Simulation summary

At the HSE06 on r2SCAN geometries level, nitrogen on the carbon sublattice at the C core of a vacancy-type Frank partial in SiC [P6_3mc] (4H polytype, Burgers vector 1/4[0001], line along ⟨11-20⟩, fault plane (0001), lowest core structure found, one defect per 12.3 Å of line) (remark: the same calculation in r2SCAN missed its lab check in Si) shows a binding energy to the dislocation (positive = attractive) at a Fermi level 0.74 eV above the VBM of 0.83 eV and a binding energy to the dislocation (positive = attractive) at a Fermi level 2.27 eV above the VBM of 0.86 eV.
At the HSE06 on r2SCAN geometries level, Li interstitial at the Lomer dislocation in Si [Fd-3m] (Burgers vector 1/2⟨110⟩, line along ⟨110⟩, glide plane (001), core structure: 5/7 ring, one defect per 15.4 Å of line) (remark: the same calculation in r2SCAN missed its lab check; the crystal between the cell's cores is strongly sheared) shows a binding energy to the dislocation (positive = attractive) at a Fermi level 0.23 eV above the VBM of 0.37 eV and a binding energy to the dislocation (positive = attractive) at a Fermi level 0.93 eV above the VBM of 0.37 eV.